First-principles data

* tetragonal RhIn₃ (P4₂/mnm): DFT-r2SCAN calculated band gap 0.00 eV